compound & symmetry & system & theory & remark & a_iso(⁷³Ge) [MHz] & uniaxial part (A∥ − A_iso)/2 of the Ge-73 hyperfine tensor [MHz] \\
\hline
rutile GeO2 & P42/mnm & Sc on Ge's site, charge 0, spin 1/2, about Cs symmetry, nucleus: Ge with 6 O at 1.83 to 1.97 Å, 1.97 Å from the atom with the most spin & DD-PBE0 on HSE06 geometries & the isotropic part lacks core polarization & 6.34 & 0.17 \\
diamond-cubic Ge & - & Si-S pair (Si_Ge–S_Ge), at the measured lattice, charge +1, spin 1/2, about Cs symmetry, nucleus: Ge with 3 Ge at 2.42 Å, with the most spin & r2SCAN on HSE06 geometries & the isotropic part lacks core polarization & -158 & -23.3 \\
beta-Ga2O3 & C2/m & Ge on Ga's site next to Mg on Ga's site, charge +1, spin 1/2, on the Ga site with 4 O at a mean 1.84 Å and the Ga site with 6 O at a mean 2.00 Å, about C1 symmetry, nucleus: Ge with 4 O at 1.73 to 1.77 Å, part of the defect, 3.71 Å from the atom with the most spin & PBEsol on HSE06 geometries & the isotropic part lacks core polarization & 0.35 & -0.05 \\
zinc-blende Si0.5Ge0.5 & - & Zn atom occupying a Si lattice site (Zn_Si), an ordered alloy, charge -1, spin 1/2, about Cs symmetry, nucleus: Ge with 4 Si at 2.40 to 2.41 Å, 3.89 Å from the atom with the most spin & DD-PBE0 on HSE06 geometries & probably depends on the cell's size; the isotropic part lacks core polarization & -2.90 & -1.71 \\
w-AlN & - & Zn-Ge pair (Zn_Al–Ge_Al), charge -1, spin 1/2, about C1 symmetry, nucleus: Ge with 4 N at 1.90 to 2.00 Å, part of the defect and with the most spin & DD-PBE0 on HSE06 geometries & this charge is never the stable one; the isotropic part lacks core polarization & -516 & -9.15 \\
cubic Y2O3 & Ia-3 & Ge on Y's site next to Hf on Y's site, charge -1, spin 1/2, on the Y site with 6 O at a mean 2.28 Å and the Y site with 6 O at a mean 2.28 Å, about C1 symmetry, nucleus: Ge with 2 O at 1.91 to 1.95 Å, part of the defect and with the most spin & PBEsol on HSE06 geometries & the isotropic part lacks core polarization & -57.0 & -26.3 \\
α-Al2O3 & R-3c & Ge on Al's site next to Ge on Al's site, charge +1, spin 1/2, about C3 symmetry, nucleus: Ge with 6 O at 1.87 to 1.94 Å, part of the defect, 2.84 Å from the atom with the most spin & DD-PBE0 on HSE06 geometries & this charge is never the stable one; the isotropic part lacks core polarization & 0.12 & -0.13 \\
monoclinic ZrO2 & P2_1/c & Nb-Ge pair (Nb_Zr–Ge_Zr), charge 0, spin 1/2, about C1 symmetry, nucleus: Ge with 3 O at 1.84 to 1.86 Å, part of the defect and with the most spin & PBEsol on HSE06 geometries & this charge is never the stable one; the isotropic part lacks core polarization & -925 & -12.8 \\